Computed values

Crystal  Symmetry  System  measured  Method  Result
LaAuSb₂  P4/nmm, #129  on the lattice of LaCoSb2  -  PET-OMat-S (machine-learned potential)  lowest zone-centre optic mode frequency (negative when imaginary) 51.16 cm⁻¹
TaIr2B4  Immm  -  -  HSE06  lowest zone-centre optic mode frequency (negative when imaginary) 59.39 cm⁻¹
FeMn₃B₂  Fmm2, #42  -  -  r2SCAN  lowest zone-centre optic mode frequency (negative when imaginary) 255.8 cm⁻¹
TlAgSe  P4/nmm, #129  -  -  LDA  lowest zone-centre optic mode frequency (negative when imaginary) 32.86 cm⁻¹
CuAgGaBO₄  I4̄, #82  -  -  r2SCAN  lowest zone-centre optic mode frequency (negative when imaginary) -60.20 cm⁻¹
monoclinic InTaO₄  -  -  -  PBEsol  lowest zone-centre optic mode frequency (negative when imaginary) 105.1 cm⁻¹
MgZn₃S₃Te  Pmn2₁, #31  -  -  r2SCAN  lowest zone-centre optic mode frequency (negative when imaginary) 55.97 cm⁻¹
AuPbAsO₄  P1̄, #2  -  -  r2SCAN  lowest zone-centre optic mode frequency (negative when imaginary) 42.33 cm⁻¹; average high-frequency dielectric constant 4.500; static refractive index n(0) averaged over directions 2.121
PbZn₃Te₄  P4̄3m, #215  -  -  HSE06  lowest zone-centre optic mode frequency (negative when imaginary) 36.01 cm⁻¹
Cd₅STe₄  R3m, #160  +1.6% uniaxial strain along [1-100], other dimensions held  -  HSE06  lowest zone-centre optic mode frequency (negative when imaginary) 22.91 cm⁻¹
Ga₂InNSb₂  Imm2, #44  -  -  LDA  lowest zone-centre optic mode frequency (negative when imaginary) 53.51 cm⁻¹
C7Si  R3m  -  -  r2SCAN  lowest zone-centre optic mode frequency (negative when imaginary) 263.0 cm⁻¹
Ta₂O₅  Cmmm, #65  +2.4% biaxial strain in the (010) plane  unstrained Ta2O5 (phase not stated): electronic permittivity 4.84 (refractive index squared), refractive index 2.27 (at 488 nm)  r2SCAN  lowest zone-centre optic mode frequency (negative when imaginary) -248.8 cm⁻¹; average high-frequency dielectric constant 5.033; static refractive index n(0) averaged over directions 2.244
Al₅P₂AsSb₂  I4̄m2, #119  -  -  GAM  lowest zone-centre optic mode frequency (negative when imaginary) 58.15 cm⁻¹
Ni₃In₂Ge  P6/mmm, #191  on the lattice of Ni3In2Sn  -  PBEsol  lowest zone-centre optic mode frequency (negative when imaginary) -82.40 cm⁻¹
Ti₃WPd₂  Cmmm, #65  at 4.5 GPa  -  HSE06  lowest zone-centre optic mode frequency (negative when imaginary) 91.60 cm⁻¹
Li₇O₂Cl₃  I4/mmm, #139  -  -  PBEsol  lowest zone-centre optic mode frequency (negative when imaginary) 104.9 cm⁻¹; average high-frequency dielectric constant 3.156; static refractive index n(0) averaged over directions 1.776; ne − no -0.004
TaNbN2  Pmm2  -  -  PET-MAD-S 1.6 (machine-learned potential)  lowest zone-centre optic mode frequency (negative when imaginary) 189.1 cm⁻¹
In₂Al₃As₅  I4̄m2, #119  at 2 GPa  -  PET-MAD-S 1.6 (machine-learned potential)  lowest zone-centre optic mode frequency (negative when imaginary) 48.36 cm⁻¹
ZrN  P6̄2m, #189  +2.4% biaxial strain in the (0001) plane  -  PBEsol  lowest zone-centre optic mode frequency (negative when imaginary) 131.8 cm⁻¹
Ta₃Ni  Pm3̄n, #223  on the lattice of Ta3Pd  -  MACE-MPA-0 (machine-learned potential)  lowest zone-centre optic mode frequency (negative when imaginary) 73.66 cm⁻¹
Pd₆CuAu₂Zn₃  Cmmm, #65  at 10 GPa  -  r2SCAN  lowest zone-centre optic mode frequency (negative when imaginary) 81.04 cm⁻¹
CuAl2-type Ta₂Ni  -  -  -  EAM (force field)  lowest zone-centre optic mode frequency (negative when imaginary) 75.55 cm⁻¹
CdZnGa₄O₈  R3m, #160  -  -  PET-MAD-S 1.6 (machine-learned potential)  lowest zone-centre optic mode frequency (negative when imaginary) 96.82 cm⁻¹; orientation-averaged phonon thermal conductivity at 300 K 4.621 W/(m K); in-plane (⊥ c) lattice thermal conductivity at 300 K 4.215 W/(m K); c-axis lattice thermal conductivity at 300 K 5.431 W/(m K); lattice thermal conductivity (κxx + κyy + κzz)/3 at 300 K with one isotope per element 4.657 W/(m K)
TiNbSe₄  P2/m, #10  -  -  rVV10  lowest zone-centre optic mode frequency (negative when imaginary) 99.54 cm⁻¹
Ta₃Ti₂W  Cmmm, #65  -  -  PET-MAD-S 1.6 (machine-learned potential)  lowest zone-centre optic mode frequency (negative when imaginary) 50.06 cm⁻¹
Na₃Hg₂In₃Te₈  P4̄, #81  -  -  r2SCAN  lowest zone-centre optic mode frequency (negative when imaginary) 11.06 cm⁻¹
Sr₂PdPtAs₂  Pc, #7  -  -  MACE-MPA-0 (machine-learned potential)  lowest zone-centre optic mode frequency (negative when imaginary) 55.88 cm⁻¹
Mn₂As  P4/nmm, #129  +2% uniaxial strain along [100]  -  PET-OMat-S (machine-learned potential)  lowest zone-centre optic mode frequency (negative when imaginary) 58.09 cm⁻¹
PtRh₂Zn  Cmmm, #65  -  -  r2SCAN  lowest zone-centre optic mode frequency (negative when imaginary) 71.57 cm⁻¹
AsTe2  C2/m  -  -  PBEsol  lowest zone-centre optic mode frequency (negative when imaginary) 43.37 cm⁻¹
YTaAs  I4/mmm  -  -  PBEsol  lowest zone-centre optic mode frequency (negative when imaginary) 120.5 cm⁻¹